At the rev-vdW-DF2 level, the reaction Ru(dmbd)(CO)3* → Ru(CH3C(CH2)C(CH2)CH2)(CO)3* + H* on Al-terminated RuAl(100) precovered with 1.2 dmbd per nm² (1.61 nm² cell, dmbd: 2,3-dimethylbutadiene) (remark: the barrier may be far too high, as the path may not begin at the reactant's lowest pose) shows a stretched C-H bond length in the TS geometry (bond breaking) of 1.70 Å, a modulus of the imaginary harmonic frequency of the transition structure on a rigid slab of 624 cm-1, a q_ads(TS), net Bader charge of -1.69 e and a ZPE difference between transition state and initial state of -0.20 eV. According to HSE06-D3(BJ)//r2SCAN+rVV10, the ligand transfer F* + TiCl4 → Cl* + TiFCl3, which hands Cl to a top Al atom (originally bonded to 3 O and 3 F; already with 2 Cl in place of as many F) on fluorinated α-Al2O3(0001), with 15.3 F per nm² (1.37 nm² cell) (remark: not checked against measurements; a surface atom is also pulled from its site; the product has a lower form) has a reaction energy from the separated reactants to the separated products of 2.26 eV and a ΔE_des of the gaseous product of 1.38 eV. At the rev-vdW-DF2//r2SCAN+rVV10 level, the ligand transfer F* + Al(C2H5)3 → C2H5* + AlF(C2H5)2, which hands C2H5 to a top La atom (originally bonded to 9 F) on (0001) LaF3 surface (1.33 nm² cell) (remark: r2SCAN+rVV10 missed its lab check on barriers; a higher saddle may lie on the way; a lower path may exist) shows an Ea from the adsorbed state of 1.54 eV, a transition-state energy relative to the separated reactants of 0.19 eV, a reverse reaction barrier with the products still adsorbed of 0.38 eV and an effective barrier including desorption, defined as the largest rise from any state to a later state of 2.20 eV. At the rev-vdW-DF2 level, the band of the C-H stretch of CH2 bonded to C and N (mixed with the symmetric C-H stretch of CH3 bonded to N; the lower in wavenumber of 2 such; 3 modes per cell) at the reacting site after the step Si-H* + Hf(NEtMe)4 → Si-Hf(NEtMe)3* + HNEtMe on H-terminated Si0.5Ge0.5(100)-(2×1) (one H per dimer atom) (1.2 nm² cell) (remark: not checked against measurements; one random arrangement of the alloy; the product may have lower forms) shows an infrared intensity per cell for polarization perpendicular to the surface of 80 km/mol. According to optB88-vdW//rev-vdW-DF2, the elementary step CH3CCH* + * → CH3CC* + H* on NiAl(100) with Al termination (remark: the same calculation in rev-vdW-DF2 missed its lab check) has a forward activation barrier from the adsorbed reactant of 1.32 eV and a transition-state energy relative to the gas-phase reactant of -1.63 eV. At the HISS level, an O interstitial near the Al2O3/GaN(0001) interface (2.2 Å into the GaN from interface 1, the Ga face, (0001), of GaN against Al2O3, bonded to 4 Ga at charge +2, bonded to 3 Ga at charge -2, Fermi level at the VBM of GaN, against O2 molecules) (remark: one site in one model; not converged with the cell's size; not checked against measurements) shows an E^f (q = -2) of 7.47 eV. At the CCSD(T)//ωB97X-D3(BJ) level, gaseous CuCp(NH3) (name: ammine(cyclopentadienyl)copper) (remark: not checked against measurements; more diffuse functions might bind the anion more) shows an adiabatic EA of 0.19 eV and an anion vertical detachment energy of 0.26 eV. According to r2SCAN+rVV10, the band of the O-H stretch of hydrogen-bonded OH bonded to Si (the higher in wavenumber of 2 such; 2 modes per cell) at the reacting site before the step O-H* + (O)2Hf(C5H5)(NMe2)* → (O)3Hf(C5H5)* + HNMe2 (earlier: HfCp(NMe2)3 binds at O-H and loses NMe2 as HNMe2, then the grafted group loses NMe2 as HNMe2 to another O-H) on amorphous SiO2 slab bearing 4.1 OH per square nanometer of surface (1.5 nm² cell) (remark: such values missed their lab check in r2SCAN+rVV10; one small patch, and a learned potential made the glass) has a min. harmonic freq. in the band of 3600 cm-1, a highest harmonic frequency in the band of 3625 cm-1, a harmonic wavenumber for polarization perpendicular to the surface of 3604 cm-1 and a harmonic frequency ω as probed by a surface-parallel IR field of 3612 cm-1. According to DD-RSH-CAM, the point defect La_Sc in cubic scandia (Ia-3) (on the 8a site with 6 O neighbours at a mean 2.12 Å) has a La dopant offset from the lattice site at q = +2 of 0.07 Å. According to r2SCAN+rVV10//rev-vdW-DF2, MoO(OH)Cl2* dissociating to MoOCl2* + OH* on Mo/Si-terminated tetragonal MoSi2 (110) (remark: this method puts whole depositions too far uphill) has an energy change of the surface reaction, each species adsorbed on its own of -0.02 eV. According to ωB97X-D3(BJ), the vapor-phase ligand metathesis of SiH(OCH3)3 with BH3 giving SiH2(OCH3)2 and BH2OCH3 has a Si–O bond distance (reacting bond, first reactant) of 1.63 Å, a Mayer bond index for the Si-O bond that reacts in the first reactant of 1.19, an atomic charge of Si in the first reactant from Hirshfeld population analysis of 0.50 e, a r(B-H) for the reacting bond of reactant 2 of 1.20 Å, a B–H Mayer bond order in the second reactant (reacting bond) of 0.98 and a net atomic charge of B in the second reactant from Hirshfeld analysis of 0.18 e. According to r2SCAN-D4/SMD//B3LYP-D4, the Ge–Ge bond-breaking reaction between water and Ge(GeH3)2(OH)-GeH3 (a cluster representing germanium) under aqueous conditions with NH3 as the assisting species (3 further explicit waters, etchant at 1 mol/L, associative path) (remark: this method missed its lab check; ωB97M-V's barriers for Ge and SiGe are far above those from measured etch rates) has a ΔG‡ at 25 °C (maximum rise in G from the reactants or any prior minimum) of 94.4 kJ/mol and a log10 k (Eyring, per bond, k in s⁻¹, 25 °C, 1 M etchant) of -3.7. At the DD-r2SCAN level, N on O's site next to a vacancy of O in monoclinic HfO2 (P21/c) (on the O site with 3 Hf neighbours at a mean 2.08 Å and the O site with 3 Hf neighbours at a mean 2.08 Å, net spin 0 μB at charge +3 and 1 μB at charge +2, in a metastable form at charge +3) (remark: one charge is never the lowest (negative U)) shows a configuration-coordinate difference ΔQ between the q = +3 and q = +2 equilibrium geometries of 5.42 amu^½ Å and a peak atomic displacement for the +3/+2 charge-state pair of 0.68 Å. At the PBEsol ΔSCF on r2SCAN+rVV10 geometries level, a C atom (bonded to 3 H and N; C-N 1.45 Å) of intact adsorbed AlH3(NMe3) on Ir(111)-(2×2)-O (θ = 1/4, fcc sites) (coverage 0.98 per nm²) (remark: not checked against measurements; at best metastable, as a reacted form is lower) shows a core-level C 1s binding-energy shift (relative to C bonded to 3 H and N in gaseous AlH3(NMe3), after adding the adsorbate-free surface's work function) of -2.04 eV. According to r2SCAN molecular dynamics, the recoil ejection of CuS from the surface of initially clean Cu(111) with 1.5 S atoms added per nm² (kick along the outward normal to the group CuS as a whole with ligands that it shared with its neighbours, which has 9 Cu-Cu and 2 S-Cu bonds to the surface and whose Cu lies 1.60 Å below the highest atom, 0.66 nm² cell at 0 K, one trajectory after a recoil of 9.019 eV) has a pull-back force on CuS at 118.97 fs of 0.83 eV/Å, a pull-back force on CuS at 146.37 fs of 0.63 eV/Å and a pull-back force on CuS at 176.28 fs of 0.23 eV/Å. According to DFT-PBEsol, the band of the bend of CH bonded to two C and Ru (mixed with the C-C stretch of CH2 bonded to two C; the 7th highest in wavenumber of 7 such; 3 modes per cell) at the reacting site after the step Ru(chd)(CO)3 → Ru(chd)(CO)2* + CO (chd = 1,3-cyclohexadiene) on β-Si3N4(0001) functionalized with NH2 at 6.0/nm² and NH at 6.0/nm² (1.5 nm² cell) (remark: not checked against measurements; the product may have lower forms) has an infrared intensity per cell for polarization perpendicular to the surface of 3.4 km/mol.